When a Ga dangling bond (backed by three As) with added OH near the interface of Al2O3 on In0.5Ga0.5As(110) (1.1 Å into the In0.5Ga0.5As from interface 1, the upper (110) face of In0.5Ga0.5As against Al2O3) is calculated with r2SCAN (remark: one site in one model; shallow levels aren't counted; a lower structure may be missing; the passivant also bonds to other atoms), the sole stable charge state within the In0.5Ga0.5As band gap is 0.00 e.